BaGeAsP in I212121; DFT-LDA (remark: doubtful: it includes the strain energy of another functional's geometry); excess enthalpy over a mechanical mixture of I-42d BaGeP<sub>2</sub> and I-42d BaGeAs<sub>2</sub> 5.889 meV atom⁻¹
Ba<sub>2</sub>Ge<sub>2</sub>As<sub>3</sub>P in C2; PBEsol+D3(BJ); excess enthalpy over a mechanical mixture of I-42d BaGeP<sub>2</sub> and I-42d BaGeAs<sub>2</sub> 1.037 meV atom⁻¹